DFT results

crystal	space group	functional	shear modulus μ [GPa]	Young's modulus [GPa]	negative ratio of transverse to axial strain	theoretical density [g/cm^3]	B [GPa]	universal elastic anisotropy index
ZnNi10P3	P-3m1, trigonal	r2SCAN	65.8	179	0.36	8.06	210	0.08